crystal, space group, functional, result
In(SeO3)F, P-1, hybrid DFT (HSE06), calculated least direct gap 4.84 eV; calculated band gap with spin-orbit coupling 4.57 eV
AgS2O6Cl2, P-1, hybrid DFT (HSE06), calculated least direct gap 2.18 eV
KCdRuCl₆, P312, hybrid DFT (HSE06), calculated least direct gap 2.06 eV
Ti₃O₄, Fmm2, hybrid DFT (HSE06), calculated least direct gap 0.86 eV
Na₃PtGa₃O₈, R3̄m, hybrid DFT (HSE06), calculated least direct gap 4.57 eV; calculated band gap with spin-orbit coupling 4.23 eV; calculated least direct gap with spin-orbit coupling 4.40 eV
SrCI, C2/m, hybrid DFT (HSE06), calculated least direct gap 3.92 eV; calculated band gap with spin-orbit coupling 3.47 eV; calculated least direct gap with spin-orbit coupling 3.67 eV
Hf₂ON₂, P1, hybrid DFT (HSE06), calculated least direct gap 3.27 eV; calculated band gap with spin-orbit coupling 3.15 eV; calculated least direct gap with spin-orbit coupling 3.26 eV
LiBeSb, P6₃mc, DFT (r2SCAN), calculated least direct gap 1.50 eV; calculated band gap with spin-orbit coupling 0.94 eV